DFT results

According to harmonic transition-state theory on optB88-vdW//rev-vdW-DF2, the MoSi2(10-11) surface reaction CH3CHC* → CH2CHC* + H* (hexagonal crystal structure, Si-terminated slab) (remark: the same calculation in rev-vdW-DF2 missed its lab check on barriers; the surface itself rearranges) has a log₁₀ of the forward rate constant kf (s⁻¹) at 200 °C of -1.0, a log₁₀ of the forward rate constant kf (s⁻¹) at 300 °C of 1.4, a log₁₀ of the forward rate constant kf (s⁻¹) at 400 °C of 3.1 and a base-10 logarithm of the per-site reverse rate constant in s⁻¹ at 300 °C and unit coverages of 2.4.

At the harmonic transition-state theory on RPBE//rev-vdW-DF2 level, the surface reaction CH3NCH2_ads → CH3NCH_ads + H_ads on RhAl(110), Al/Rh termination shows a log₁₀ of the forward rate constant kf (s⁻¹) at 200 °C of 11.5, a log₁₀ of the forward rate constant kf (s⁻¹) at 300 °C of 11.8, a log₁₀ of the forward rate constant kf (s⁻¹) at 400 °C of 12.1, a base-10 logarithm of the per-site reverse rate constant in s⁻¹ at 300 °C and unit coverages of 7.3 and a base-10 logarithm of the reactive sticking coefficient at 300 °C of -3.8.